Calculations on a C atom (bonded to 1 H at 1.09 Å and 3 Si at 1.86 to 1.87 Å; bonded to the added H; 3.9 Å into the 4H-SiC from the interface at the Si face (0001) of 4H-SiC) at a Si vacancy with added 2 H (charge 0; 3.0 Å into the 4H-SiC from the interface at the Si face (0001) of 4H-SiC) in a stack of SiO2 on the {0001} faces of 4H-SiC with PBEsol ΔSCF on HSE06 geometries (remark: atoms' shifts narrowly missed their lab check; one small model of the interface) yield an E_B(C 1s, with defect) − E_B(C 1s, same atom without defect) of -0.06 eV, a C 1s chemical shift due to initial-state effects, relative to the same atom in the defect-free system of -0.27 eV and a core-hole screening contribution to the C 1s shift with respect to the same atom in the absence of the defect of 0.21 eV.
Calculations on a C atom (bonded to H, N and C; one of 2 alike) of intact adsorbed pyridine on Si0.5Ge0.5(100)-(2×1) slab whose dimer atoms each carry one Cl (at a coverage of 0.82/nm²) with r2SCAN ΔSCF on r2SCAN+rVV10 geometries (remark: not checked against measurements; one random arrangement of the alloy; a bond of the surface opens; less sure, as electrons probably drifted into a level that the hole pulls down) yield a C 1s chemical shift relative to C bonded to H, N and another C in gas-phase pyridine of 0.48 eV and a final-state (screening) part of the C 1s shift (relative to C bonded to H, N and C in gaseous pyridine) of -2.23 eV.
Calculations on a C atom (in a molecule with no bond to the surface; bonded to 3 H and Si; one of 3 alike) of intact adsorbed SiMe3(NMe2) on α-cristobalite SiO2(101) with 4.9 Q³ silanols/nm² (at a coverage of 0.61/nm²) with r2SCAN ΔSCF on r2SCAN+rVV10 geometries (remark: not checked against measurements) yield a C 1s binding energy shift vs. C bound to 3 H and Si in gas-phase DMATMS of 0.00 eV.
With r2SCAN ΔSCF on r2SCAN+rVV10 geometries, we obtain for a C atom (bonded to 3 H and Al; C-Al 1.99 Å) of intact adsorbed AlMe3 on HfO2 (amorphous, 6.7 surface F per nm²) (at a coverage of 0.84/nm²) (remark: not checked against measurements; one small patch, and a learned potential made the glass; the surface is metastable, as it has a lower form) a chemical shift of the carbon 1s binding energy relative to carbon bound to 3 H and Al in vapour-phase trimethylaluminium of -0.71 eV, a C 1s core-level shift in the initial-state approximation, referenced to C bonded to 3 H and Al in gaseous Al(CH3)3 of 0.59 eV and a final-state (screening) contribution to the C 1s core-level shift relative to C bonded to 3 H and Al in gaseous AlMe3 of -1.30 eV.
Calculations on a C atom (bonded to 3 H and N; one of 6 alike) of intact adsorbed ZrCp(NMe2)3 on bare W(110) (coverage 0.88 per nm²) with PBEsol ΔSCF on r2SCAN+rVV10 geometries (remark: not checked against measurements; partly dissociated, with a bond stretched by over 18%) yield a C 1s XPS chemical shift vs. C bonded to 3 H and N in gas-phase CpZr[N(CH3)2]3 (adsorbate-free surface work function added) of -0.40 eV.
Calculations on C on the Si site next to vanadium on the Si site in 4H-silicon carbide (4H polytype, charge +1, on the Si site with 4 C at 1.88 to 1.89 Å and the Si site with 4 C at 1.89 to 1.90 Å, atom: C with 4 C at 1.66 to 1.67 Å, part of the defect) with r2SCAN ΔSCF (remark: such values missed their lab check) yield a C 1s core-level shift with respect to the site-averaged pristine bulk value of 3.81 eV, an initial-state contribution to the C 1s core-level shift relative to the average over C sites in the perfect crystal of 4.01 eV and a screening contribution to the C 1s binding-energy shift vs. the carbon site average in the pristine crystal of -0.20 eV.
With HSE06 ΔSCF on r2SCAN+rVV10 geometries, we obtain for a C atom (bonded to H, 2 C and Zr; one of 5 alike) of intact adsorbed ZrCp(NMe2)3 on bare Ge(100), with buckled dimers (p(2×2)) (coverage 0.78 per nm²) (remark: not checked against measurements; less sure, as electrons probably drifted into a level that the hole pulls down) a carbon 1s core-level binding-energy shift relative to carbon bonded to H, 2 carbon and Zr in gaseous cyclopentadienyltris(dimethylamino)zirconium of 1.02 eV.
Calculations on a C atom (in C4H14N3Zr; bonded to 3 H and N; one of 4 alike) of the adsorbed product of the step N-Zr(NMe2)3* + NH3 → N-Zr(NH2)(NMe2)2* + HNMe2 (earlier: Zr(NMe2)4 binds at N-H and loses NMe2 as HNMe2) on β-Si3N4(0001) with 6.0 NH2 and 6.0 NH per nm² (coverage 0.67 per nm²) with HSE06 ΔSCF on r2SCAN+rVV10 geometries (remark: not checked against measurements; the product may have lower forms) yield a ΔBE C 1s vs. isolated Zr(NMe2)4 molecule (C bonded to 3 H and N, 8-atom average) of -1.72 eV.
Calculations on a C atom (in C12H33HfN4, which has no bond to the surface; bonded to 3 H and C; one of 4 alike) of reacted Hf(NEtMe)4 (turned into C12H33HfN4 (with H from the slab, with no bond to the surface)) on Ru(0001), with a full layer of H in fcc hollows (coverage 0.63 per nm²) with PBEsol ΔSCF on r2SCAN+rVV10 geometries (remark: not checked against measurements; other products may be lower; the hole is probably overscreened in this small cell) yield a core-level C 1s binding-energy shift (relative to C bonded to 3 H and C in gaseous Hf(NEtMe)4, after adding the adsorbate-free surface's work function) of 0.26 eV.
With r2SCAN ΔSCF on r2SCAN+rVV10 geometries, we obtain for a C atom (bonded to 2 H, N and C; one of 4 alike) of intact adsorbed SiH2(NEt2)2 on adsorbate-free Ir (111) facet (at a coverage of 0.63/nm²) (remark: not checked against measurements; at best metastable, as a reacted form is lower) a core-level C 1s binding-energy shift (relative to C bonded to 2 H, N and C in gaseous SiH2(NEt2)2, after adding the adsorbate-free surface's work function) of -0.68 eV, an initial-state part of the C 1s shift (relative to C bonded to 2 H, N and C in gaseous SiH2(NEt2)2, after adding the adsorbate-free surface's work function) of 1.59 eV and a final-state (screening) part of the C 1s shift (relative to C bonded to 2 H, N and C in gaseous SiH2(NEt2)2, after adding the adsorbate-free surface's work function) of -2.27 eV.
Calculations on a C atom (bonded to 3 H and N; one of 8 alike) of intact adsorbed Hf(NMe2)4 on clean NiAl(110) slab (at a coverage of 1.08/nm²) with r2SCAN ΔSCF on r2SCAN+rVV10 geometries (remark: not checked against measurements) yield a core-level C 1s binding-energy shift (relative to C bonded to 3 H and N in gaseous Hf(NMe2)4, a mean over 8 such atoms, after adding the adsorbate-free surface's work function) of -0.75 eV, an initial-state part of the C 1s shift (relative to C bonded to 3 H and N in gaseous Hf(NMe2)4, a mean over 8 such atoms, after adding the adsorbate-free surface's work function) of 1.18 eV and a final-state (screening) part of the C 1s shift (relative to C bonded to 3 H and N in gaseous Hf(NMe2)4, a mean over 8 such atoms, after adding the adsorbate-free surface's work function) of -1.93 eV.
With PBEsol ΔSCF on r2SCAN+rVV10 geometries, we obtain for a C atom (in C4H12GaN2; bonded to 3 H and N; C-N 1.44 Å; one of 2 alike) of the adsorbed product of the step O-H* + Ga(NMe2)3 → O-Ga(NMe2)2* + HNMe2 on hydroxyl-terminated wurtzite ZnO(0001) with bridging OH at a surface density of 5.6 nm⁻² (at a coverage of 0.92/nm²) (remark: not checked against measurements; the slab has an unscreened polarization field; the product may have lower forms) a core-level C 1s binding-energy shift (relative to C bonded to 3 H and N in gaseous Ga(NMe2)3) of -2.49 eV.
Calculations on a C atom (bonded to 2 H, C and Al, and to Ga of the surface) of intact adsorbed AlEt3 on bare GaN(10-10) (coverage 1.01 per nm²) with r2SCAN ΔSCF on r2SCAN+rVV10 geometries (remark: not checked against measurements; at best metastable, as a reacted form is lower) yield a ΔE_B(C 1s) with C bonded to 2 H, C and Al in gas-phase AlEt3 as zero of 0.00 eV, an initial-state C 1s binding-energy shift with respect to C bonded to 2 H, C and Al in the gas-phase AlEt3 molecule of 1.78 eV and a ΔE_FS, final-state C 1s shift relative to C with 2 H, C and Al neighbours in free triethylaluminium of -1.78 eV.
With r2SCAN ΔSCF on r2SCAN+rVV10 geometries, we obtain for a C atom (in a molecule with no bond to the surface; bonded to 2 H and 2 C; one of 2 alike) of intact adsorbed BuNH2 on hydroxylated α-Al2O3(0001) (15.3 bridging OH/nm²) (at a coverage of 0.73/nm²) (remark: not checked against measurements) a core-level C 1s binding-energy shift (relative to C bonded to 2 H and 2 C in gaseous BuNH2, a mean over 2 such atoms) of -0.93 eV, an initial-state part of the C 1s shift (relative to C bonded to 2 H and 2 C in gaseous BuNH2, a mean over 2 such atoms) of -0.07 eV and a final-state (screening) part of the C 1s shift (relative to C bonded to 2 H and 2 C in gaseous BuNH2, a mean over 2 such atoms) of -0.86 eV.
With HSE06 ΔSCF on r2SCAN+rVV10 geometries, we obtain for a C atom (bonded to 3 H and O) of intact adsorbed MeOH on bare In0.5Ga0.5As(110) (coverage 0.69 per nm²) (remark: not checked against measurements; the alloy is an ordered stand-in; less sure, as electrons probably drifted into a level that the hole pulls down) a C 1s binding energy shift relative to C bonded to 3 H and O in gas-phase methanol of -0.83 eV.
With PBEsol ΔSCF on r2SCAN+rVV10 geometries, we obtain for a C atom (bonded to 3 H and Si; one of 3 alike) of intact adsorbed SiMe3F on adsorbate-free Mo (110) facet (at a coverage of 0.89/nm²) (remark: not checked against measurements; at best metastable, as a reacted form is lower; the hole is probably overscreened in this small cell) a core-level C 1s binding-energy shift (relative to C bonded to 3 H and Si in gaseous SiMe3F, after adding the adsorbate-free surface's work function) of -1.00 eV.